Simulation summary

crystal, case, functional, remark, Hf–O nearest-neighbour bond length for charge +2 [Å], off-centre displacement of the Hf atom at charge +2 [Å]
ferroelectric orthorhombic zirconium(IV) oxide, substitutional hafnium impurity at the zirconium site (Hf_{Zr}), DD-RSH-CAM, this charge state isn't settled, 2.00, 0.30